{"formula": "intermetallic PtIrCu2", "sg": "Fm-3m", "xc": "HSE03", "calculated band gap [eV]": 0.00}
{"formula": "intermetallic Pt3Cu", "sg": "I4/mmm", "xc": "HSE06", "remark": "doubtful: it includes the strain energy of another functional's geometry", "formation energy [eV per atom]": -0.12}
{"formula": "ordered Ba0.5Ca0.5As", "sg": "P-6m2", "case": "uniaxial strain ∥ [1-100]: -1%", "xc": "HSE06", "calculated smallest direct gap [eV]": 1.073, "energy relative to the unstrained cell [meV/atom]": 0.598, "uniaxial stress, positive in tension [GPa]": -0.604}
{"formula": "InAl2N3 (indium aluminum nitride)", "sg": "P3m1", "case": "+2% [0001] uniaxial strain, lateral dimensions fixed", "xc": "r2SCAN-L", "energy relative to the unstrained cell [meV/atom]": 5.431, "uniaxial stress, positive in tension [GPa]": 7.544}
{"formula": "HfPdGe", "sg": "F-43m", "xc": "LDA", "mean electron effective mass [electron masses]": 0.62}
{"formula": "intermetallic ZrAuAg2", "sg": "Pmm2", "xc": "MS2", "density of states within about 0.2 eV of the Fermi level [states/eV per atom]": 0.604, "mean Fermi velocity [10⁵ m/s]": 4.680}
{"formula": "Sn13C (tin carbide)", "sg": "I-4m2", "xc": "rVV10", "remark": "doubtful: it includes the strain energy of another functional's geometry", "formation energy [eV per atom]": 0.27}
{"formula": "FrBiBr6 (francium bismuth bromide)", "sg": "R-3", "xc": "HSE06", "calculated smallest direct gap [eV]": 1.360}
{"formula": "Mg2AsH", "sg": "R-3m", "xc": "HSE06", "remark": "doubtful: the cell is unstable against strain in DFT", "elastic constant C11 [GPa]": 85.80, "elastic constant C12 [GPa]": 62.85, "elastic constant C13 [GPa]": 55.86, "elastic constant C33 [GPa]": 66.47, "elastic constant C44 [GPa]": 69.72}
{"formula": "CuAlTe2", "sg": "I-42d", "case": "-0.8% biaxial strain in the (001) plane", "xc": "r²SCAN", "volume [Å³ per atom]": 27.2}
{"formula": "Ta2Al3Si (tantalum aluminum silicide)", "sg": "Fmmm", "xc": "r²SCAN", "density [g/cm³]": 6.484, "mean distance to the nearest neighbour [Å]": 2.701, "lattice constant a [Å]": 5.522, "lattice constant b [Å]": 9.166, "lattice constant c [Å]": 9.531, "mean distance from the Si site to its 6 nearest neighbours [Å]": 2.704}
{"formula": "Li2CdSiSe2STe", "sg": "Cm", "case": "+2.4% (001) biaxial strain, out-of-plane dimension fixed", "xc": "TASK", "calculated band gap [eV]": 2.63}